First-principles data

Calculations on a free-standing (010) film of 6 cation layers cut from monoclinic (P21/c) HfO2 (bare) with LDA on r2SCAN+rVV10 geometries (remark: not checked against measurements) yield a surface energy (mean of both faces) of 1.73 J/m2, an energy relative to the bulk monoclinic (P21/c) phase of 475.0 meV per cation and a magnitude of the difference between its faces' vacuum levels of 0.00 eV.
Calculations on a free-standing (100) film of 6 cation layers cut from polar orthorhombic (Pca21) Hf0.5Zr0.5O2 (polar axis c, Hf and Zr in alternate planes, with 1 × (O replaced by 2 F) on each face per 26 Å² cell) with r2SCAN on r2SCAN+rVV10 geometries (remark: not checked against measurements) yield a surface energy (mean of both faces, relative to the crystal and free HF and H2O at 0 K) of -0.07 J/m2, an energy relative to the bulk monoclinic (P21/c) phase and free HF and H2O at 0 K of 35.6 meV per cation, an energy of the crystal that it was cut from relative to the bulk monoclinic (P21/c) phase of 54.6 meV per cation, an energy change from the bare film (per O replaced by 2 F, taking up HF and giving off H2O, negative if favorable) of -2.664 eV and a vacuum level at the polarization's positive face minus that at its negative face of -0.20 eV.
With HSE06 on r2SCAN+rVV10 geometries, we obtain for a Pca2_1 ZrO$_2$ (011) slab in vacuum (8 cation layers) (polar axis c, with 1 × (OH⁻ added on the positive face and H⁺ added on the negative face) per 38 Å² cell) (remark: not checked against measurements) a surface energy (mean of both faces, relative to the crystal and free H2O at 0 K) of 1.05 J/m2, an energy relative to the bulk monoclinic (P21/c) phase and free H2O at 0 K of 371.5 meV per cation and an energy of the crystal that it was cut from relative to the bulk monoclinic (P21/c) phase of 62.7 meV per cation.